First-principles data

HSE06 gives (V_N + H) near the interface of polar-oriented Al0.25Ga0.75N with overlying Si3N4 (interface 2, Al0.25Ga0.75N (000-1) (N face)/amorphous Si3N4, d = 1.4 Å into the Si3N4) (remark: one site in one model; one charge is only metastable; the passivant doesn't stay bonded at the defect; its depth differs with its charge; this method missed its lab check) a +2/+1 CTL relative to the Al0.25Ga0.75N VBM of 5.12 eV.